[HSE06] ordered InGaS2.5Se0.5 (C2), -4.5% strain applied along the [100] axis: lattice constant a = 10.66 Å, lattice constant b = 6.594 Å, lattice constant c = 6.854 Å, density = 4.954 g/cm³, mean distance to the nearest neighbour = 2.454 Å, shortest distance from In to its first shell of neighbours = 2.500 Å